{"formula": "O9 Sc2 V4", "sg": "#13", "xc": "DFT-HSE06", "calculated E_gap [eV]": 2.37}
{"formula": "La2 O13 P4", "sg": "#20", "xc": "DFT-r2SCAN", "average electron effective mass [m_0]": 25.00}